With DFT-r2SCAN, we obtain for β-Nb2C (P-31m) a d<sub>NN</sub>(Nb–C) of 2.19 Å.

With HSE06 with spin–orbit coupling, we obtain for electrons in BaAu2SnSe3S (P1) a maximum S²σ/τ at 300 K for abs(S) ≥ 100 μV/K of 4.3 ×10¹⁰ W/(m K² s).